Computed values

We ran r²SCAN on GeSiCSn (space group Cc, monoclinic) (pressurized to 10 GPa) (remark: without LO-TO splitting) and found that its highest Γ-point phonon frequency is 819 cm⁻¹.

When OsLaRa2O6 (space group Fm-3m, cubic) is calculated with HSE (remark: not the ground state; without LO-TO splitting), the highest Γ-point phonon frequency is 784 cm⁻¹.

When NbSiBi (space group P4/nmm) is calculated with PET-MAD-S 1.6 (machine-learned potential) (remark: without LO-TO splitting), the highest Γ-point phonon frequency is 333 cm⁻¹.

We ran rVV10 on SnO (tin(II) oxide) (space group Pmn21, orthorhombic) (strained +1.2% in shear between [100] and [001]) (remark: without LO-TO splitting) and found that its highest Γ-point phonon frequency is 460 cm⁻¹.

We ran HSE on WHf (space group Fd-3m, cubic) (remark: without LO-TO splitting) and found that its highest Γ-point phonon frequency is 166 cm⁻¹.

When Ga3AlP3Sb (space group Amm2) is calculated with r²SCAN (remark: without LO-TO splitting), the highest Γ-point phonon frequency is 395 cm⁻¹.

We ran r²SCAN on LaAgTe2 (space group R-3m, rhombohedral) (remark: without LO-TO splitting) and found that its highest Γ-point phonon frequency is 126 cm⁻¹.

We ran HSE on KB3S5 (space group P1, triclinic) (uniaxial strain ε = -2.4% along [010]) (remark: without LO-TO splitting) and found that its highest Γ-point phonon frequency is 996 cm⁻¹.

When Al3Ni5 (space group Cmmm, orthorhombic) is calculated with GGA-PBEsol (remark: without LO-TO splitting), the highest Γ-point phonon frequency is 405 cm⁻¹.

We ran DFT-LDA on Sn2CdPbS4 (space group P2/m, monoclinic) (remark: without LO-TO splitting) and found that its highest Γ-point phonon frequency is 243 cm⁻¹.

We ran PET-OMat-S (machine-learned potential) on ZnMgLi2As2 (space group P-4m2, tetragonal) (remark: without LO-TO splitting) and found that its highest Γ-point phonon frequency is 391 cm⁻¹.

When Na2Cs2SeIBr (space group I4mm, tetragonal) is calculated with MACE-MPA-0 (machine-learned potential) (remark: without LO-TO splitting), the highest Γ-point phonon frequency is 281 cm⁻¹.

We ran SevenNet-l3i5 (machine-learned potential) on Sn2AuCa3 (space group P4/mmm, tetragonal) (remark: without LO-TO splitting) and found that its highest Γ-point phonon frequency is 165 cm⁻¹.

We ran PET-MAD-S 1.6+D3(BJ) (machine-learned potential) on BiMgCaI (space group R-3m, rhombohedral) (remark: without LO-TO splitting) and found that its highest Γ-point phonon frequency is 240 cm⁻¹.

We ran EAM (force field) on hcp elemental ruthenium (remark: without LO-TO splitting) and found that its highest Γ-point phonon frequency is 318 cm⁻¹.

When V3Ta (space group Fm-3m, cubic) is calculated with r²SCAN (remark: without LO-TO splitting), the highest Γ-point phonon frequency is 248 cm⁻¹.